B12AsP (R3m) / DFT (LDA) (remark: doubtful: it includes the strain energy of another functional's geometry) / mixing enthalpy with respect to R-3m B6P and R-3m B6As 3.870 meV per atom